PBEsol+DMFT predicts that Pd₃In in Pm3̄m, No. 221 has a largest long-lived d-shell local moment in the paramagnetic state of 0.032 μB, a largest instantaneous d-shell moment m_inst of 0.672 μB and a quasiparticle mass enhancement of 1.053. MACE-MPA-0 (machine-learned potential) predicts that Sc₂TeS in P6₃/mmc, No. 194 has an E_form of -1.6 eV atom⁻¹.